Crystal	Symmetry	Case	Functional	Remark	Result
Hf5Cu3	P4/mmm	neutral Cu_Hf center (8-fold site), 32 atoms per supercell	DFT-r2SCAN	-	electronic density of states near the Fermi level (within about 0.4 eV) 0.688 states/eV per atom
Hf2Nb2CN2	Imm2	-	DFT-PBEsol	-	electronic density of states near the Fermi level (within about 0.4 eV) 0.411 states/eV per atom
MgScNi4	F-43m	neutral V_Ni center, 24 atoms per supercell	LAK	-	electronic density of states near the Fermi level (within about 0.4 eV) 0.827 states/eV per atom
Mo5Si3	C2/c	Li_Si center (next to 8 Mo and 2 Si), 1-in-12 replacement	HISS	-	electronic density of states near the Fermi level (within about 0.4 eV) 0.410 states/eV per atom
UNi4Zn	F-43m	Mg_Zn center, 1-in-4 replacement	r2SCAN+SOC	-	electronic density of states near the Fermi level (within about 0.4 eV) 1.216 states/eV per atom
Sc4Pd2AgIn	R-3m	neutral Sc_In center, 32 atoms per supercell	DFT-PBEsol	doubtful: the average over energy may be far from the value at the Fermi level itself, and can even change the other way	electronic density of states near the Fermi level (within about 0.4 eV) 0.962 states/eV per atom
La4Pt3Au	Pmm2	neutral Au_Pt center (site 3 of 3), 32 atoms per supercell	DFT-r2SCAN	-	electronic density of states near the Fermi level (within about 0.4 eV) 0.751 states/eV per atom
Ti2VGe2	P4/mbm	neutral Ti_Ge center, 30 atoms per supercell	MS0	-	electronic density of states near the Fermi level (within about 0.4 eV) 0.670 states/eV per atom
ZrPd2P2	P-3m1	neutral C_i center, 30 atoms per supercell	vdW-DF2	-	electronic density of states near the Fermi level (within about 0.4 eV) 0.531 states/eV per atom
TaMoSe4	-	sheet	DFT-r2SCAN	-	electronic density of states near the Fermi level (within about 0.4 eV) 0.483 states/eV per atom
ScAuAl	P-62c	Zn_Au center (next to 6 Al and 3 Sc), 1-in-12 replacement	DFT (LDA)	-	electronic density of states near the Fermi level (within about 0.4 eV) 0.437 states/eV per atom
VIr4Ga3	C2/m	Hg substituting for Ga (next to 8 Ir and 4 V), 1 in 12	DFT-r2SCAN	-	electronic density of states near the Fermi level (within about 0.4 eV) 0.395 states/eV per atom; total spin moment per cell 0.000 μ_B; largest local magnetic moment (spin contribution) 0.000 μ_B
fluorite-type PtSn2	-	W_Sn center, 1-in-16 replacement	BEEF-vdW	-	electronic density of states near the Fermi level (within about 0.4 eV) 0.448 states/eV per atom
LaRh4Ge2	P42/mnm	-	DFT-r2SCAN	-	electronic density of states near the Fermi level (within about 0.4 eV) 0.654 states/eV per atom
SrAu6Ga4	P-6m2	Sn_Ga center (9-fold site), 1-in-12 replacement	HSE12	-	electronic density of states near the Fermi level (within about 0.4 eV) 0.272 states/eV per atom
La6P5S	C2/m	-	r2SCAN+SOC	-	electronic density of states near the Fermi level (within about 0.4 eV) 0.201 states/eV per atom
Zr2WSi2	P4/mbm	-	DFT-PBEsol	-	electronic density of states near the Fermi level (within about 0.4 eV) 0.379 states/eV per atom; Hill-averaged shear modulus GH 121.3 GPa; Hill-averaged Young's modulus 298.3 GPa; second-order elastic constant C13 117.2 GPa; second-order elastic constant C33 262.4 GPa; second-order elastic constant C44 145.8 GPa
Mn4N3	I4/mmm	Cu_Mn center (5-fold site), 1-in-20 replacement	DFT-PBEsol	-	electronic density of states near the Fermi level (within about 0.4 eV) 0.640 states/eV per atom; DOS spin polarization near EF -11.95 %; total spin moment per cell 0.594 μ_B; largest local magnetic moment (spin contribution) 2.461 μ_B
SrRu2P2	I4/mmm	neutral Ru_P center, 25 atoms per supercell	DFT-HSE06	-	electronic density of states near the Fermi level (within about 0.4 eV) 0.434 states/eV per atom
HfW2MoSi8	Fmmm	As substituting for Si (next to 1 Mo, 5 Si and 4 W), 1 in 16	DFT-HSE06	-	electronic density of states near the Fermi level (within about 0.4 eV) 0.220 states/eV per atom
NiAu4Cu3Sn4	Pmmm	neutral Sn_i center, 24 atoms per supercell	DFT-HSE06	-	electronic density of states near the Fermi level (within about 0.4 eV) 0.295 states/eV per atom
TiNb3C2N2	I4/mmm	neutral N_i center, 32 atoms per supercell	DFT-PBEsol	-	electronic density of states near the Fermi level (within about 0.4 eV) 0.374 states/eV per atom
La4Si2Sb	I-42d	Bi_Si center, 1-in-8 replacement	DFT-r2SCAN	-	electronic density of states near the Fermi level (within about 0.4 eV) 0.734 states/eV per atom
Mg4LaZn	Pmma	-	DFT-r2SCAN	-	electronic density of states near the Fermi level (within about 0.4 eV) 0.507 states/eV per atom
TiN	P-62m	-	MS0	-	electronic density of states near the Fermi level (within about 0.4 eV) 0.632 states/eV per atom
NiAl2O4	I4_1/amd	-	DFT-r2SCAN	doubtful: the cells may be in different spin or electronic states, so their differences needn't come from the stated change	electronic density of states near the Fermi level (within about 0.4 eV) 0.433 states/eV per atom
Y8InSn5	I-4	neutral Y_Sn center (site 2 of 2), 28 atoms per supercell	r2SCAN+SOC	-	electronic density of states near the Fermi level (within about 0.4 eV) 0.651 states/eV per atom
Ti3VN4	Cmmm	-	SCAN	-	electronic density of states near the Fermi level (within about 0.4 eV) 0.478 states/eV per atom
SrScSb	I4/mmm	Ti_Sc center, 1-in-10 replacement	DFT-HSE06	-	electronic density of states near the Fermi level (within about 0.4 eV) 0.498 states/eV per atom; DOS spin polarization near EF 29.08 %; total spin moment per cell 9.558 μ_B; largest local magnetic moment (spin contribution) 2.036 μ_B
Ca3Sc2HfAs6	C2/m	neutral Hf_As center (site 2 of 2), 36 atoms per supercell	DFT-PBEsol	-	electronic density of states near the Fermi level (within about 0.4 eV) 0.286 states/eV per atom
Cu5Ge	Cmmm	neutral Cu_Ge center, 36 atoms per supercell	rVV10	-	electronic density of states near the Fermi level (within about 0.4 eV) 0.319 states/eV per atom
La2Cu3Ga4Ge	P-4m2	-	rMS-RPBEl	-	electronic density of states near the Fermi level (within about 0.4 eV) 0.402 states/eV per atom